Computed values

We ran GGA-PBEsol on a (11-20) slab of potassium zinc phosphide KZnP (P63/mmc, #194) (film 8.1 angstroms in thickness) and found that its VBM depth below vacuum is 3.8 eV.
We ran PET-OMAD-S (machine-learned potential) on intermetallic Ir8Cu2Al5Ga (Amm2, #38) and found that its K_0 is 228 GPa.
We ran r2SCAN+rVV10 on a neutral Te vacancy defect (VTe) (site 4 of 5) in Ge2BiInTe5 (P3m1, #156) (calculated in a cell of 36 atoms) and found that its average outward relaxation of the first-neighbor shell around the defect is -0.132 angstrom and its largest host-atom relaxation distance is 0.245 angstrom.
When a neutral Si vacancy defect (VSi) in SrAlSiN3 (P21, #4) (calculated in a cell of 48 atoms) is calculated with DD-r2SCANH, the calculated widest DOS gap near the Fermi level E_F is 1.901 eV, the calculated highest occupied to lowest unoccupied eigenvalue gap is 1.549 eV, the total spin magnetic moment of the cell is 3.999 μ_B and the largest local magnetic moment (spin contribution) is 0.578 μ_B.
When a neutral Se-on-Te antisite in Zn3Se2Te (P3m1) (24-atom cell) is calculated with DD-r2SCANH, the calculated widest DOS gap near the Fermi level E_F is 1.810 eV and the calculated highest occupied to lowest unoccupied eigenvalue gap is 1.810 eV.
When Fe substituting for W (next to 3 Se and 3 Te) in TaW3Se6Te2 (P-6m2) (1 in 9) is calculated with r²SCAN (remark: doubtful: the cells may be in different spin or electronic states, so their differences needn't come from the stated change), the electronic density of states near the Fermi level (within about 0.4 eV) is 0.249 states/eV per atom, the spin polarisation in the vicinity of the Fermi level is 33.23 % and the total spin magnetic moment of the cell is 4.057 μ_B.
When Cd2Hg4Zn6Te3Se9 (Fmm2, #42) is calculated with r²SCAN, the mean Te–neighbor distance (4 nearest neighbors) is 2.714 angstrom.
When a (11-20) slab of CdHg4Se2Te3 (R3m, #160) (film 6.8 angstroms in thickness) is calculated with HSE, the VBM depth below vacuum is 5.6 eV.
When the molybdenum cobalt gallium selenide Mo4CoGaSe8 (F-43m, #216) is calculated with GGA-PBEsol, the electronic density of states near the Fermi level (within about 0.4 eV) is 0.518 states/eV per atom, the spin polarisation in the vicinity of the Fermi level is -27.97 % and the largest local magnetic moment (spin contribution) is 0.736 μ_B.
When a neutral S interstitial in Pb8SSe7 (Pmmm) (32-atom cell) is calculated with BLYP, the calculated widest DOS gap near the Fermi level E_F is 0.357 eV and the calculated highest occupied to lowest unoccupied eigenvalue gap is 0.357 eV.
When Sb substituting for S (site 4 of 7) in NbW3S7Se (Cm) (1 in 14) is calculated with r2SCAN+D3(BJ), the substitution energy is 2.7 eV.
When a neutral Ag vacancy defect (VAg) in silver indium telluride (P-4m2, #115) (calculated in a cell of 32 atoms) is calculated with GGA-PBEsol, the calculated highest occupied to lowest unoccupied eigenvalue gap is 0.000 eV.